First-principles data

[PW91] Cs2RbTaO8 in I-42m, tetragonal, +3% (001) biaxial strain: hole conductivity effective mass (directional harmonic mean) = 5.234 m_0
[DFT (PBEsol)] MgCd3Zn4O8 in P3m1, +2% biaxial strain in the (0001) plane: hole conductivity effective mass (directional harmonic mean) = 0.288 m_0, strain-induced change in total energy = 4.657 meV atom⁻¹, mean in-plane stress σ∥ (positive = tensile) = 2.841 GPa
[DFT (PBEsol)] ordered In0.5Ga0.5N in P3m1, trigonal: hole conductivity effective mass (directional harmonic mean) = 0.140 m_0
[DFT (PBE)] ordered Mg0.2Cd0.4Zn0.4S in C2/m, monoclinic (remark: doubtful: the gap is so narrow that the bands may be inverted): hole conductivity effective mass (directional harmonic mean) = 0.477 m_0
[DFT (PBE)] ordered Sn0.5GeSi1.5N4 in Pm, monoclinic: hole conductivity effective mass (directional harmonic mean) = 1.284 m_0
[LDA+U] Pb3SnTi2O9 in Cm, monoclinic, uniaxial [010] strain of -1% (remark: doubtful: the cell may not be fully relaxed): hole conductivity effective mass (directional harmonic mean) = 0.565 m_0
[DFT-LDA] calcite-type ZnCO3, +1.6% (0001) biaxial strain: hole conductivity effective mass (directional harmonic mean) = 1.667 m_0
[DFT-LDA] MoSSe in P-6m2, hexagonal: hole conductivity effective mass (directional harmonic mean) = 0.802 m_0
[DFT (PBE)] SiGe5N8 in I-4, +2% biaxial strain in the (001) plane (remark: doubtful): hole conductivity effective mass (directional harmonic mean) = 1.588 m_0
[LDA (VWN)] cinnabar (HgS) in P3221: hole conductivity effective mass (directional harmonic mean) = 0.853 m_0
[DFT (PBEsol)] LiInO2 in I4_1/amd, tetragonal, (001)-plane biaxial strain: +2.4%, cell clamped out of plane (remark: doubtful): hole conductivity effective mass (directional harmonic mean) = 1.721 m_0
[DFT (r2SCAN)] ordered Sn0.5Si0.5O2 in P2, monoclinic: hole conductivity effective mass (directional harmonic mean) = 5.366 m_0